compound, system, method, remark, result
reactant complex of the gas-phase ligand exchange Pt(MeCp)(CH3)3 + BCl3 → Pt(MeCp)(CH3)2Cl + BCl2CH3, in the singlet electronic state, ωB97X-D3(BJ), -, r_B–C (bond formed during the reaction) 4.15 angstrom; B-C MBO (bond formed on reaction) 0.00
amorphous In-Ga-Zn-O (In:Ga:Zn = 2:1:1), "Ga atom (bonded to 4 O at 1.82 to 1.86 Å), defect-free, melt-quenched sample 5", LAK on r²SCAN geometries, such values missed their lab check; a learned potential made the glass, NQCC C_Q for Ga-71 18.8 MHz
gaseous NbO(OH)2⁺, "singlet, cation of: dihydroxooxoniobium", ωB97X-D3(BJ), -, ZPE 0.817 eV; harmonic frequency of the softest vibrational mode 178 1/cm; highest ν_harm 3850 1/cm
polar orthorhombic Hf0.5Zr0.5O2 (space group 29) with cation-site Gd at 6.25% and compensating O vacancies on 1.56% of the O sublattice, "on a (111) polar-phase template at +1% epitaxial strain, in its own energetically favored orientation, one Hf15Zr15Gd2O63 quasirandom configuration", r²SCAN+rVV10, -, effective CN of O 3.4; mean bond length around O 2.147 angstrom
atomic N adlayer on Al-terminated Al3Ti(110), supercell area of 1.4 nm², optB88-vdW//rev-vdW-DF2, "not checked against measurements; the surface itself rearranges; lies above a mixture of thinner and denser layers in rev-vdW-DF2; may be far too high, as forms that rebuild the surface were set aside", mean energy of formation per adsorbate from N2(g) at 10.7 per nm² -1.73 eV; mean energy of formation per adsorbate from N2(g) at 13.6 per nm² -1.68 eV
gaseous AlH(OMe)2, name: hydridodimethoxoaluminium, ωB97M-V//ωB97X-D3(BJ), not checked against measurements, vertical IE 10.35 eV; adiabatic IP 9.72 eV
H–Si(100)(2×1) with one Si–H bond per dimer atom, "surface Si atom (bonded to H and 2 Si, and to C of the adsorbate; 0.1 Å above the adsorbate-free surface's top heavy atom) beside reacted hexafluorobutadiene (split into C4F5 (on Si) and F (on Si)), adsorbed at an areal density of 0.85/nm²", r²SCAN ΔSCF on r²SCAN+rVV10 geometries, "its lab check passed, but had no case like this; other products may be lower", "Si 2p3/2 BE (vs. E_vac of the adsorbate-free surface, one-point calibration to experiment) 104.49 eV; XPS chemical shift of Si 2p3/2 from the substrate component 0.65 eV; Si 2p3/2 CLS in the initial-state approximation, relative to the substrate peak 0.21 eV; core-hole screening contribution to the Si 2p3/2 BE shift relative to the substrate signal 0.44 eV"
CH2F2 adsorbed on α-cristobalite SiO2(101) with 4.9 single silanols per nm², "coverage 0.61 per nm², intact", r²SCAN+rVV10, -, d_min(H···F) for O-H···F hydrogen bonds donated by the surface 1.90 angstrom; largest C-F bond length change upon adsorption 0.024 angstrom; largest C-H bond length change upon adsorption -0.002 angstrom